Sc7In (Fm-3m)
functional: r²SCAN
mean atoms-in-molecules (AIM) basin volume for Sc: 19.3 Å3
mean atoms-in-molecules (AIM) basin volume for In: 42.5 Å3

K2CeP2O8 (I4_1/amd)
functional: r²SCAN
average Bader charge of K: 0.90 e
average Bader charge of Ce: 2.54 e
average Bader charge of P: 3.87 e
average Bader charge of O: -1.51 e

UY2Rb2Te6 (C2/m)
functional: r2SCAN+rVV10
formation energy per atom: -1.5 eV atom⁻¹

KSrYWO6 (F-43m)
functional: r²SCAN
volume: 14 Å³/atom

Cu4Ca3Sb4 (P-3m1)
functional: r²SCAN
bare Drude plasma energy: 3.15 eV
smallest principal value of unscreened ħω_p: 1.03 eV
lowest-energy plasmon: 13.62 eV
opaque-surface solar absorptance α_sol: 57 %
T_vis of a 10 nm film: 34 %
spectral width of the hyperbolic regime: 0.43 eV

GaHgNaBr4 (C2/m)
functional: r2SCAN+rVV10
mean atoms-in-molecules (AIM) basin volume for Na: 10.3 Å3
mean atoms-in-molecules (AIM) basin volume for Hg: 39.8 Å3
mean atoms-in-molecules (AIM) basin volume for Ga: 12.5 Å3
mean atoms-in-molecules (AIM) basin volume for Br: 40.0 Å3

monoclinic MoRb2O4
functional: r²SCAN
mean atoms-in-molecules (AIM) basin volume for Rb: 26.1 Å3
mean atoms-in-molecules (AIM) basin volume for Mo: 11.6 Å3
mean atoms-in-molecules (AIM) basin volume for O: 19.3 Å3

Rb2KIrBr6 (Fm-3m)
functional: r2SCAN+rVV10 shifted to the HSE06 gap
absorption threshold for vertical transitions at α = 10 μm⁻¹: 4.69 eV
direct-transition absorption coefficient α(589 nm): 0.00 per μm
η_max of an ideal 0.5 μm thick solar cell (direct transitions only): 1.2 %

Zn4AgPd3La2 (P-4m2)
functional: r²SCAN
remark: metallic, and in good metals electrons carry most of the heat
ratio of bulk modulus to shear modulus: 6.31
longitudinal speed of sound: 3.71 km/s
S-wave velocity V_S: 1.34 km/s
Debye sound velocity v_D: 1.52 km/s
θ_Debye: 168 K
κ_L,min: 0.49 W/(m K)

Ni3CoFe2 (Cmmm)
functional: r²SCAN
net magnetic moment μ: 1.6 Bohr magnetons per atom

VB (I4_1/amd)
functional: r²SCAN
Drude plasma frequency: 3.86 eV
√⟨v_F²⟩: 3.91 ×10⁵ m/s
figure of merit ρ_0λ: 13.7 ×10⁻¹⁶ Ω m²
minimum plasma energy ħω_p: 3.75 eV
maximum plasma frequency: 4.06 eV
resistivity scaling figure of merit ρλ for the best axis: 12.9 ×10⁻¹⁶ Ω m²

InHfRh2 (I4/mmm)
functional: r²SCAN
bulk modulus: 191 GPa

TiMgAg2S4 (I-4)
functional: r²SCAN
bandgap pressure coefficient α_P: -2.5 meV/GPa
theoretical volumetric deformation potential of the energy gap: 0.15 eV
theoretical derivative of the smallest direct gap with respect to ln V: -0.38 eV
modulus of hydrostatic compression: 60.2 GPa

Al2ZrSc9 (P4/mmm)
functional: r²SCAN
DOS at E_F: 0.94 per eV per atom

Ag4ICl3 (I-42m)
functional: r2SCAN+rVV10
V_zz(Ag): 1.23 ×10²¹ V/m²
silver electric field gradient (EFG) asymmetry parameter: 0.01
V_zz(I): 0.95 ×10²¹ V/m²
iodine electric field gradient (EFG) asymmetry parameter: 0.00
magnitude of the I quadrupole coupling constant: 15.9 MHz
max. NQR freq. (I): 4.77 MHz

Zn2RhY8 (C2/m)
functional: r²SCAN
volume: 27 Å³/atom

Pa2Ce2O7 (Fd-3m)
functional: r²SCAN
n(Pa 5f) per atom summed over filled states: 1.6
occupied Pa 5f band centre relative to the VBM: -3.53 eV
n(O 2p) per atom summed over filled states: 4.6
occupied O 2p band centre relative to the VBM: -5.32 eV

FeV12Ge3 (Pmmm)
functional: r²SCAN
V_zz(Fe): 0.21 ×10²¹ V/m²
iron electric field gradient (EFG) asymmetry parameter: 0.70

Ba5Sb8S17 (C2/c)
functional: r2SCAN+rVV10
formation energy per atom: -1.1 eV atom⁻¹

CoP4O11 (P2_1/c)
functional: r2SCAN+U shifted to the HSE06 gap
absorption threshold for vertical transitions at α = 1 μm⁻¹: 6.08 eV
theoretical onset energy in excess of the band gap E_g: 0.95 eV
absorption threshold for vertical transitions at α = 10 μm⁻¹: 8.34 eV
direct-transition absorption coefficient α(589 nm): 0.00 per μm
η_max of an ideal 0.5 μm thick solar cell (direct transitions only): 0.0 %

BaCu (Pnma)
functional: r²SCAN
intensity reflection coefficient at 450 nm: 44 %
intensity reflection coefficient at 550 nm: 55 %
intensity reflection coefficient at 633 nm: 57 %
intensity reflection coefficient at 650 nm: 57 %

In2Sr3O5Br2 (I4/mmm)
functional: r2SCAN+rVV10
n(Br 4p) per atom summed over filled states: 5.6
occupied Br 4p band centre relative to the VBM: -2.46 eV

GaMgSr3 (Cmcm)
functional: r²SCAN
average Bader charge of Sr: 1.08 e
average Bader charge of Mg: -1.16 e
average Bader charge of Ga: -2.06 e

Ni3O5B (P2/m)
functional: r2SCAN+U
Drude plasma frequency: 1.38 eV
√⟨v_F²⟩: 1.52 ×10⁵ m/s
figure of merit ρ_0λ: 46.9 ×10⁻¹⁶ Ω m²
minimum plasma energy ħω_p: 1.04 eV
maximum plasma frequency: 1.56 eV
resistivity scaling figure of merit ρλ for the best axis: 38.5 ×10⁻¹⁶ Ω m²

SnTiHfO6 (P4_2nm)
functional: r2SCAN with spin–orbit coupling
hole-band spin splitting: 0.00 meV
conduction-electron spin splitting: 0.00 meV

Zn2Ag4Ca (I4/mmm)
functional: r²SCAN
spectral width of the hyperbolic regime: 0.00 eV
mean imaginary part of the interband dielectric function from 800 to 2500 nm: 41

CrMnAsO6 (P4_2nm)
functional: r2SCAN+U shifted to the HSE06 gap
theoretical onset energy in excess of the band gap E_g: 0.99 eV
absorption threshold for vertical transitions at α = 10 μm⁻¹: 3.59 eV
direct-transition absorption coefficient α(589 nm): 0.00 per μm
η_max of an ideal 0.5 μm thick solar cell (direct transitions only): 3.3 %

Nb2TiO7 (Cm)
functional: r²SCAN
n(Ti 3d) per atom summed over filled states: 1.9
occupied Ti 3d band centre relative to the VBM: -3.06 eV
n(Nb 4d) per atom summed over filled states: 2.5
occupied Nb 4d band centre relative to the VBM: -3.74 eV
n(O 2p) per atom summed over filled states: 4.8
occupied O 2p band centre relative to the VBM: -2.41 eV

FeMgF4 (P-1)
functional: r2SCAN+U
elastic modulus c45: -14.9 GPa
elastic modulus c46: 1.5 GPa
elastic modulus c56: 0.9 GPa

C26H48N2O4 (P-1)
functional: HSE06
theoretical minimum vertical gap between the valence and conduction bands: 4.79 eV
theoretical band gap in the presence of spin-orbit coupling: 4.77 eV

CuIrSr6 (C2/m)
functional: r2SCAN+rVV10
bare Drude plasma energy: 2.54 eV
smallest principal value of unscreened ħω_p: 2.39 eV
lowest-energy plasmon: 5.75 eV
−ε_1/ε_2 at 633 nm: 0.64
opaque-surface solar absorptance α_sol: 43 %
T_vis of a 10 nm film: 51 %

NbLiO3 (P2_1/c)
functional: r²SCAN
electron effective mass: 7.60 m_0